When Zn2LaBiO6 [R-3] (+1.8% shear strain between [11-20] and [1-100]) is calculated with HSE06 (remark: doubtful), the directionally averaged hole effective mass (harmonic mean) is 1.545 mₑ. When LaCdIn5 [P4/mmm] is calculated with HSE06 (remark: doubtful), the density of states within about 0.2 eV of the Fermi energy is 0.267 states/eV per atom and the C33 is 73.26 GPa. When CsAsH [C2/m] is calculated with PBEsol, the V/N is 27 Å^3/atom. We ran HSE06 on Na2H4InO4F [P4/nmm] and found that its V/N is 13 Å^3/atom.